Compound, Symmetry, Theory, Energy of formation [eV per atom]
ScBAl₂N₄, #6, PBE, -1.10